DFT results

According to DFT (r2SCAN), magnesium scandium selenide spinel has a net moment of 0.00 μB/atom. According to phonons alone in r2SCAN, at 300 K, cubic NiAlSi [#216] has a mean free path of electrons at 300 K in r2SCAN of 14.2 nm. According to r2SCAN+D4, monoclinic TiNbS$_{6}$ [#8] has an energy of formation of -1.06 eV/atom. According to r2SCAN+rVV10, Sn(NH3)2Br2 [C2/m] has a volume of 14.9 Å³/atom. According to BEEF-vdW, cubic LiAcH$_{3}$ [#221] has a net moment of 0.00 μB/atom. At the hybrid DFT (HSE06) level, Cs2LiAsO4 [Cmc21] shows a theoretical least direct gap of 5.75 eV and a density of 4.46 g/cm³. According to r2SCAN, averaged at 300 K, tetragonal CaZn$_{4}$O$_{5}$ [#82] has a mean hole mass of 2.708 mₑ. At the r2SCAN+rVV10 level, CaGe2Br6 [P-31m] shows an energy of formation of -1.10 eV/atom. At the an optimally tuned hybrid (PBE-based, with a spin-orbit correction) level, trigonal PbAs$_{2}$O$_{6}$ [#162] shows a theoretical excess of the least direct gap over the band gap, by the optimally tuned hybrid of 0.35 eV. According to r2SCAN+rVV10, hexagonal KYCdTe$_{3}$ [#186] has a theoretical band gap of 1.60 eV. At the DFT (r2SCAN) level, hexagonal IrSn [#189] shows a resistivity at 300 K of a square wire 8 nm wide in r2SCAN of 4.0 μΩ cm. At the DFT (r2SCAN) level, cubic Ti$_{2}$MoAl [#225] shows a net moment of 0.00 μB/atom. According to phonons alone in PBEsol, at 300 K, tetragonal KYbIn$_{5}$ [#123] has a mean free path of electrons at 300 K of 5.9 nm. According to DFT (r2SCAN), Al4B6O15 [R3] has a net moment of 0.00 μB/atom. According to r2SCAN+rVV10, orthorhombic tin tungstate [#62] has an energy of formation of -1.96 eV/atom. As measured, SnWO4 (phase not stated) has a formation enthalpy of -1163 kJ/mol (298 K). According to PBEsol, of the electrons alone, cubic rubidium metaborate [#227] has a refractive index of 1.849 and a birefringence of 0.000.